1. GaPtSc (No. 62): DFT-PBEsol (remark: not checked against measurements) electron-phonon coupling constant λ 0.491, transport electron-phonon coupling constant λ_tr (along a) 0.626, transport electron-phonon coupling constant λ_tr (along b) 0.486, transport electron-phonon coupling constant λ_tr (along c) 0.478, logarithmic average phonon energy ω_log 9.92 meV